DFT results

reaction ring-C6* → chain-C6* on Al/Ir-terminated IrAl(110), chain-C6: a chain of bare carbon atoms, ring-C6: a ring of bare carbon atoms by r2SCAN+rVV10//rev-vdW-DF2 (remark: not checked against measurements) -> reaction energy (each species adsorbed separately) -1.05 eV
clean Mo(110) surface, reaction MoCl5 → MoCl4* + Cl* at a full inhibitor layer of tris(dimethylamino)(methyl)silane (bound by SiMe(NMe2)3 → SiC5H15N2* + C2H6N*; 1.3 per nm²), less one molecule per cell,, 1.54 nm² slab cell, gas phase at 10 Pa by transition-state theory on rev-vdW-DF2//r2SCAN+rVV10 (remark: not checked against measurements; an upper limit; with estimated vibrations) -> log10 of the reaction probability per collision (400 °C) 0.0
GeS2 in the amorphous state, reaction Ge-S + H2O → Ge-OH + H-S of one molecule with one Ge-S bond, in the final state of the reaction at Ge in 4-fold S coordination, cleaving a typical 2.26 Å bond to S that linked 2 Ge at an angle of 82° by r2SCAN+rVV10 (remark: a learned potential made the glass) -> Bader charge of the attacked Ge 1.65 e, Bader charge of the leaving S -0.40 e, Bader charge of the molecule's O -1.26 e, Bader charge of the transferred H 0.10 e
Ru(acac)3* → Ru(acac)2* + acac* on Ru(10-11), acac: acetylacetonate by harmonic transition-state theory on r2SCAN+rVV10//rev-vdW-DF2 (remark: the same calculation in rev-vdW-DF2 missed its lab check on barriers; close to its periodic image, so may depend on the cell's size) -> log10 of the forward rate constant in s⁻¹ (200 °C) 6.0, log10 of the forward rate constant in s⁻¹ (300 °C) 7.3, log10 of the forward rate constant in s⁻¹ (400 °C) 8.2
HI/α-Al2O3(0001) adsorption system, bare surface, undissociated, 0.73 molecules/nm² by r2SCAN+rVV10 (remark: at best metastable, as a reacted form is lower in r2SCAN+rVV10) -> shortest bond from adsorbate I to surface Al 2.81 Å, largest change in I-H bond length on adsorption 0.006 Å
hydroxylated m-HfO2(001) at a bridging OH coverage of 7.6 nm⁻², surface Hf atom (bonded to 6 O, and to O of the adsorbate; 1.1 Å below the adsorbate-free surface's top heavy atom) beside the adsorbed product of the step O-Hf(NEtMe)3* + H2O → O-Hf(NEtMe)2(OH)* + HNEtMe (earlier: Hf(NEtMe)4 binds at O-H and loses NEtMe as HNEtMe), surface coverage 0.95 nm⁻² by r2SCAN ΔSCF on r2SCAN+rVV10 geometries (remark: its lab check passed, but had no case like this; the product may have lower forms; less sure for a transition metal in a compound) -> core-level Hf 4f7/2 binding-energy shift (relative to the substrate's own line) -0.10 eV, initial-state part of the Hf 4f7/2 shift (relative to the substrate's own line) -0.24 eV, final-state (screening) part of the Hf 4f7/2 shift (relative to the substrate's own line) 0.14 eV
ZrO2 in the amorphous state, reaction Zr-O + NH3 → Zr-NH2 + H-O of one molecule with one Zr-O bond, attack on Zr bonded to 7 O, cleaving one typical 2.02 Å bond to O that links 3 Zr, at 107° and 145° to that bond by transition-state theory on r2SCAN+rVV10 (remark: not checked against measurements; a learned potential made the glass; other bonds change too; the search is unsure in glasses with a metal; rough, as the saddle's unstable mode wasn't resolved; the attacked bond doesn't fully break; no tunnelling or back reaction) -> log10 of the rate per bond in s⁻¹ (in equilibrium with the gas at 1 bar, 400 °C) -18.1, log10 of the rate per bond in s⁻¹ (in equilibrium with the gas at 1 bar, 900 °C) -8.6
gas-phase reaction Ru(PhEt)(cod) → Ru(cod) + PhEt, PhEt: ethylbenzene, cod: 1,5-cyclooctadiene by a collision-limit estimate on ωB97M-V//PBE0-D3(BJ) (remark: not checked against measurements; unsure, as CCSD(T) disagrees) -> log10 of an upper bound on the high-pressure rate constant in s⁻¹ (200 °C) -8.1, log10 of an upper bound on the high-pressure rate constant in s⁻¹ (300 °C) -3.1, log10 of an upper bound on the high-pressure rate constant in s⁻¹ (400 °C) 0.3
wurtzite ZnO(0001) with a bridging hydroxyl coverage of 5.6 OH/nm², reaction O-H* + Sn(tBu)(NMe2)3 → O-Sn(tBu)(NMe2)2* + HNMe2 (first ligand exchange), surface supercell of 1.08 nm² by rev-vdW-DF2//r2SCAN+rVV10 (remark: not checked against measurements; the polar slab has an unscreened field) -> adsorption energy before reaction (negative if bound) -1.53 eV, reaction energy (from the separated reactants to the separated products) -1.63 eV, reaction energy (from the separated reactants to the separated products, at the best site found) -1.69 eV, reaction energy (from the separated reactants to the adsorbed products, before desorption) -2.05 eV, desorption energy of the gaseous product 0.42 eV
amorphous InZnO_x (In/Zn = 1/3), Zn atom (bonded to 4 O; 3.10 Å from the defect) at an O vacancy (charge 0; the missing O was bonded to 3 In and 1 Zn; nearest metals In at 2.0 Å, In at 2.0 Å, In at 2.7 Å, Zn at 2.7 Å and Zn at 2.9 Å) by LAK on r2SCAN geometries (remark: such values missed their lab check; a learned potential made the glass; it may ionize in a larger cell) -> quadrupole coupling C_Q of ⁶⁷Zn -16.0 MHz
α-quartz SiO2(0001) with a geminal silanol density of 9.7 × 10^14 OH/cm², etch step (*O)2Si(OH)2 + HI(g) → (*O)2SiI(OH) + H2O(g) (HI replacing OH), cell area 1.44 nm² by ωB97M-V//r2SCAN+rVV10 (remark: r2SCAN+rVV10 missed its lab check on barriers; a higher saddle may lie on the way; the saddle covers only a later part of the step) -> activation barrier (from the adsorbed state) 1.20 eV, transition-state energy (relative to the separated reactants) 0.95 eV, overall barrier (largest rise from any state to a later one, desorption included) 1.20 eV
Co single atom + V_S(top) + V_S(bottom), nearest pair, in free-standing 1T-SnS2 monolayer by HSE06+rVV10 on r2SCAN+rVV10 geometries (remark: not checked against measurements) -> barrier to pass through the sheet from where it lands 1.25 eV
amorphous Si3N4 film surface with NH2 and NH site densities of 4.3 and 4.3 nm⁻², respectively, reaction N-H* + SiH2I2 → N-SiH2I* + HI, 1.16 nm² slab cell, gas phase at 10 Pa by transition-state theory on rev-vdW-DF2//r2SCAN+rVV10 (remark: this method missed its lab check on sticking probabilities; its edge-sharing tetrahedra may be unusually reactive; one patch of a glass that a learned potential made; the adsorbed by-product has given its proton to another atom; the adsorbed molecule has a nearly broken bond; the slab has a lower form) -> log10 of the net rate per site in s⁻¹, ignoring competing reactions (150 °C) 2.8, log10 of the net rate per site in s⁻¹, ignoring competing reactions (250 °C) 1.9, log10 of the net rate per site in s⁻¹, ignoring competing reactions (350 °C) 1.3, log10 of the net rate per site in s⁻¹, ignoring competing reactions (450 °C) 0.8
gaseous WHCl5, name: pentachlorohydridotungsten by ωB97M-V without VV10//ωB97X-D3(BJ) (remark: not checked against measurements) -> mean static electronic polarizability 18.2 Å³
neutral Ne atom interacting with a neutral Cs atom in vacuum, lowest state found, E(AB) − E(A) − E(B) by scalar-relativistic CCSD(T) (remark: not checked against measurements) -> interaction energy (1.2 Å apart) 42.71 eV, interaction energy (1.3 Å apart) 30.01 eV, interaction energy (1.4 Å apart) 21.54 eV, interaction energy (1.5 Å apart) 15.60 eV, interaction energy (1.6 Å apart) 11.29 eV, interaction energy (1.8 Å apart) 5.793 eV
the reaction CH3CO* → CH3C* + O* on Ru/Si-terminated CsCl-type RuSi(110) by r2SCAN+rVV10//rev-vdW-DF2 (remark: the same calculation in rev-vdW-DF2 missed its lab check) -> activation barrier from the adsorbed reactant 1.10 eV
InGaZnO4 in the amorphous state, Zn atom (bonded to 4 O at 1.96 to 2.11 Å), no defects, quench #2 by r2SCAN with semicore states (remark: such values missed their lab check; a learned potential made the glass) -> quadrupole coupling C_Q of ⁶⁷Zn 18.4 MHz
pseudomorphic osmium on the bare (100) face of cubic-phase TaN, θ = 2 ML by r2SCAN+rVV10 (remark: includes a change of the substrate itself; a form with a torn or sheared substrate is lower; a soft, vacancy-free slab, unlike the real crystal; the slab's layers can slide, which moves energies by 0.2 eV) -> work function 5.16 eV, shortest distance from the first layer to substrate N 2.10 Å, Bader charge per atom of the first layer -0.16 e, magnitude of the top layer's Hirshfeld spin moment per atom 0.88 μB, top layer's d-band centre relative to the Fermi level -1.52 eV
Si (space group No. 227), interstitial O at the perfect screw dislocation, Burgers vector 1/2⟨110⟩, line along ⟨110⟩, core structure: glide set, reconstructed with a double period, one defect per 15.4 Å of line by dielectric-dependent r2SCAN hybrid on r2SCAN geometries (remark: the same calculation in r2SCAN missed its lab check; the clean core has a lower form, which was corrected for) -> binding energy to the dislocation (positive if they attract, charge 0) 1.38 eV
MgIn3 (space group Pm-3m), averaged over orientations, single crystal with fully diffuse surfaces by r2SCAN+SOC + a Boltzmann size-effect model (remark: not checked against measurements; its bulk resistivity comes from a calculation that missed its lab check) -> thin-film resistivity at 295 K (5 nm thick) 17.4 μΩ cm, thin-film resistivity at 295 K (10 nm thick) 13.0 μΩ cm, thin-film resistivity at 295 K (20 nm thick) 10.6 μΩ cm, thin-film resistivity at 295 K (50 nm thick) 9.12 μΩ cm
amorphous In-Ga-Zn oxide (In:Ga:Zn = 2:1:2), In atom (neighbours O at 2.11, 2.16, 2.16, 2.33 and 2.37 Å; H at 1.81 Å; nearest metal Zn at 3.00 Å; 1.81 Å from the defect) at interstitial H (charge -1; as H on metal; nearest metals In at 1.8 Å, In at 2.0 Å, In at 3.0 Å, Ga at 3.0 Å and Zn at 3.2 Å) by LAK on r2SCAN geometries (remark: such values missed their lab check, which had only other elements; a learned potential made the glass; usually not the lowest form at this charge) -> quadrupole coupling C_Q of ¹¹⁵In 334 MHz, field-gradient asymmetry η 0.86
aqueous cleavage of the Si-N bond of Si(NH2)2F-NHSiH3 (a cluster model of silicon nitride) by NH2OH (by its O), 3 additional explicit H₂O, etchant at 1 mol L⁻¹, associative reaction path by r2SCAN-D4/SMD//B3LYP-D4 (remark: this method missed its lab check) -> Gibbs energy of the product complex relative to the separated reactants (25 °C) -37.2 kJ/mol
dissociative ionization of gaseous CHFBrI into CFBrI + H⁺ + 2 e⁻ by electron impact by r2SCAN-D4//ωB97X-D3(BJ) -> thermochemical threshold energy at 0 K 17.41 eV
O vacancy with added N near the amorphous SiO2/amorphous InGaZnO4 interface, within non-crystalline SiO2, 0.3 Å from interface no. 1 by HSE06 (remark: one site in one model) -> net spin moment (charge state +1) 0.00 μB, length of the N atom's shortest bond, to O (charge state +1) 1.473 Å, intrinsic atomic orbital (IAO) charge of the N atom (charge state +1) -0.75 e
amorphous Al2SiO5, one He atom, at one cell's bottleneck, in a ring of 2 Al, 3 Si and 5 O atoms, centred 1.67 Å from the nearest atom of the undisturbed glass, closest contact He to O 2.08 Å by r2SCAN on r2SCAN+rVV10 geometries (remark: not checked against measurements; a learned potential made the glass) -> barrier to permeation (highest point of the easiest path through the glass, relative to the free gas) 0.98 eV, barrier to diffusion (highest point of the easiest path through the glass, relative to the lowest site) 0.87 eV
neutral Sc atom interacting with a neutral W atom in vacuum, lowest state found, E(AB) − E(A) − E(B) by scalar-relativistic LDA (remark: not checked against measurements) -> interaction energy (0.3 Å apart) 8761.6 eV, interaction energy (0.35 Å apart) 5842.3 eV, interaction energy (0.4 Å apart) 3996.7 eV, interaction energy (0.45 Å apart) 2789.1 eV, interaction energy (0.5 Å apart) 1995.4 eV, interaction energy (0.6 Å apart) 1091.1 eV
amorphous InGaO_x (In/Ga = 3/1), O atom (of those within 4 Å) whose 1s level changes most at an O vacancy (charge 0) by LAK with a full core hole on r2SCAN geometries (remark: such values missed their lab check; a learned potential made the glass; some sites may ionize in a larger cell; some sites aren't minima in HSE06; some sites include a lasting rearrangement of the glass) -> shift of the centroid of the O K-edge absorption (relative to the same atom without the defect, mean over 14 sites) 0.00 eV, shift of the centroid of the O K-edge absorption (relative to the same atom without the defect, lowest of 14 sites) -0.33 eV, shift of the centroid of the O K-edge absorption (relative to the same atom without the defect, highest of 14 sites) 0.36 eV, scatter (1σ) of the shift of the centroid of the O K-edge absorption (over 14 sites) 0.18 eV, shift of the centroid of the O K-edge absorption (relative to the same atom without the defect, mean over the 5 sites where it's bonded to 2 In and 1 Ga) 0.06 eV, shift of the centroid of the O K-edge absorption (relative to the same atom without the defect, mean over the 4 sites where it's bonded to 3 In) 0.01 eV
hexagonal La2O3(0001) hydroxylated to 10.0 OH groups/nm², surface O atom (bonded to H and 2 La, and to Mo of the adsorbate; donating an H bond to O; 0.3 Å below the adsorbate-free surface's top heavy atom) beside the adsorbed product of the step O-H* + MoO2Cl2 → O-MoO2Cl* + HCl, surface coverage 0.83 nm⁻² by r2SCAN on r2SCAN+rVV10 geometries (remark: one of several forms of this termination; the surface is metastable, as it has a lower form; the product may have lower forms; a little less sure, as it converged slowly) -> Bader charge of O (with the core hole, counting its charge) -0.86 e
amorphous In-Zn oxide (In:Zn = 1:2), O atom (bonded to 2 In and 2 Zn; 2.96 Å from the defect) at interstitial H (charge -1; as a hydroxyl; nearest metals Zn at 2.3 Å, Zn at 2.4 Å, Zn at 2.5 Å, In at 2.8 Å and Zn at 3.0 Å) by r²SCAN (remark: such values missed their lab check; a learned potential made the glass; metals trap two of the electrons, and in HSE06 such forms are almost never as stable as charge +1) -> quadrupole coupling C_Q of ¹⁷O 3.32 MHz, field-gradient asymmetry η 0.55
asymmetric 52.2° grain boundary (3 -4 0)/(2 -11 10) (Σ75) in CsCl-type OsAl by r²SCAN -> excess volume per area 0.38 Å, shortest Al-Al distance 2.48 Å, shortest Al-Os distance 2.41 Å, shortest Os-Os distance 2.41 Å
gas-phase reaction InH3(C2H4) → InH3 + C2H4 by a collision-limit estimate on CCSD(T)//PBE0-D3(BJ) (remark: not checked against measurements) -> log10 of an upper bound on the high-pressure rate constant in s⁻¹ (200 °C) 12.2, log10 of an upper bound on the high-pressure rate constant in s⁻¹ (300 °C) 12.7, log10 of an upper bound on the high-pressure rate constant in s⁻¹ (400 °C) 13.1
D513 Ni2Al3(11-20) / 7 atomic planes of Ta-terminated rock-salt TaN(111) / D513 Ni2Al3(11-20) junction, stacking listed from the bottom, 4:16:4 coincidence supercell, up to 2.1% strain, close-packed rows aligned by r2SCAN + Landauer transport (remark: this method missed its lab check on sharp joins of pure metals; an idealized interface) -> specific resistance 3.60 fΩ m², mean electron reflection probability 67.0 %, Landauer conductance per area 0.1859 ×10¹⁵ S/m²